Calculated properties

At the r2SCAN level, In<sub>2</sub>LiRh (Fm-3m, #225) (remark: not checked against measurements) shows an EPC constant λ of 0.373, an electron–phonon transport coupling parameter of 0.383 and a logarithmic average phonon frequency ω<sub>log</sub> of 11.5 meV.
According to r2SCAN, an O vacancy in a stack of orthorhombic Hf0.5Zr0.5O2 between W(001) electrodes with 6.0 more O per nm² (8.9 Å from the surface atomic plane of the electrode at interface 2, on an orthorhombic Hf<sub>0.5</sub>Zr<sub>0.5</sub>O<sub>2</sub> site coordinated to 2 Hf and 1 Zr, areal concentration 7.5×10¹³ cm⁻²) (remark: one site in one model; includes a wider rearrangement of the stack; not checked against measurements) has a formation energy at the metal gate Fermi level, chemical potential from O<sub>2</sub> molecules of 5.75 eV, an oxygen scavenging energy of this site, with the O ending as an interstitial in the electrode interior (negative = favorable) of 5.64 eV and an interface segregation energy of O from this site, nearer interface (negative if favourable) of 2.50 eV.
According to rev-vdW-DF2, cyclo[CH(SiCl<sub>2</sub>)CHCHCHCH]* ⟶ (Cp)* + SiCl<sub>2</sub>* on CoSi(100) with mixed Co/Si termination has a TS Si···C distance (bond cleavage) of 2.56 angstrom, a magnitude of the TS imaginary frequency with the slab atoms held fixed of 148 cm^-1, a net Bader charge of the adsorbate at the transition state of -0.42 e and a ΔE<sub>ZPE</sub>‡ for the forward reaction of -0.02 eV.
According to r2SCAN-D4//ωB97X-D3(BJ), the appearance of F⁺ from gaseous CF<sub>3</sub>CHFCHF<sub>2</sub> under electron impact (co-products: CF<sub>3</sub>CHFCHF + 2 e⁻) (parent molecule: 1,1,1,2,3,3-hexafluoropropane) has a thermodynamic threshold (T = 0 K) of 22.33 eV.
At the r2SCAN level, an In atom (bonded to 5 O; 3.12 Å from the defect) at an O vacancy holding one H (charge +1; as H on metal; the missing O was bonded to 2 In and 1 Ga; nearest metals In at 2.0 Å, In at 2.1 Å, Ga at 2.8 Å, In at 3.1 Å and Ga at 3.2 Å) in amorphous In-Ga oxide (In:Ga = 2:1) (remark: such values missed their lab check, which had only other elements; a learned potential made the glass; includes a lasting rearrangement of the glass) shows a ¹¹⁵In nuclear quadrupole coupling constant (C_Q) of 143 MHz and an electric-field-gradient (EFG) asymmetry η of 0.59.
At the PBE0-D3(BJ)/SMD//B3LYP-D4 with no outer waters level, the aqueous conversion of [Cu(C6H15NO3)(H2O)]⁺ (roughly tetrahedral, singlet, ligand bound by 2 alcohol OH and 1 amine N, protonated at alcohol O and coordinated alcohol O ×2) to [Cu(C6H15NO3)(H2O)2]⁺ (tetrahedral, singlet, ligand bound by 1 alcohol OH and 1 amine N, protonated at alcohol O ×2 and coordinated alcohol O) (balanced by liquid water; ligand, in any protonation state: triethanolamine) (remark: not checked against measurements) shows a standard Gibbs free energy change at 25 °C of 24.1 kJ mol⁻¹.
At the PBEsol on HSE06 geometries level, a complex of N on the O site and an O vacancy in baddeleyite (O<sub>2</sub>Zr) (charge 0, spin 1/2, on the O site with 4 Zr at a mean 2.21 Å and the O site with 3 Zr at a mean 2.09 Å, about C1 symmetry, nucleus: Zr with 5 O at 2.06 to 2.29 Å and 1 N at 2.09 Å, 3.48 Å from the atom with the most spin) shows a spin-up minus spin-down electron count in the atom's Voronoi cell of 0.182 electrons.
At the r2SCAN + Boltzmann transport level, GeNi<sub>2</sub>Sr (P6<sub>3</sub>/mmc, #194) (remark: this method missed its lab check) shows a ρ<sub>ph</sub> along the a axis at 295 K of 7.75 μΩ·cm, a phonon-limited electrical resistivity along c at 295 K of 118 μΩ·cm and a direction-averaged phonon-limited resistivity at 295 K of 11.3 μΩ·cm.